DFT results

Crystal; Space group; Functional; HSE06 spin-splitting energy ΔE at the CBM [meV]; Coefficient of the k-linear term in the conduction-band-edge spin splitting calculated with HSE06 [eV Å]; HSE06 Rashba fraction of the CBM spin texture [%]; Uniaxial spin fraction at the CB edge (HSE06) [%]; HSE06 overall share of conduction-band-edge spins along a single axis [%]; Valley splitting at the valence band maximum (HSE06) [meV]
BiSbC₃H₆Te₂Cl₂; Pm; HSE06 with spin-orbit coupling; 12; 0.55; 99; 52; 52; 0.000
Rb₃KSr₃Bi(CO₃)₄SF₃; Pmm2; HSE06 with spin-orbit coupling; 733; 5.98; 9; 79; 79; 0.000